decomposition of surface-bound CH$_{2}$CHC to surface-bound CHCHC and hydrogen adatom on Ni(111)
functional: r2SCAN+rVV10//rev-vdW-DF2
remark: the same calculation in rev-vdW-DF2 missed its lab check
barrier height from the adsorbed reactant to the transition state: 0.42 eV

w-AlN:Gd with Gd at 33.3% of cation sites, (0001) film at 0% biaxial strain, one quasi-random Al32Gd16N48 cell
functional: r2SCAN
remark: the same calculation in r2SCAN+rVV10 missed its lab check
ε$_{∞}$ perpendicular to c: 5.40
ε$_{∞}$,∥: 5.44